Calculated properties

Within r2SCAN+rVV10, Cs5CoO2Te (P4/mmm) is found to have a closest Co–O contact distance of 1.73 Å, a closest Cs–O contact distance of 2.98 Å and a closest Cs–Te contact distance of 3.96 Å.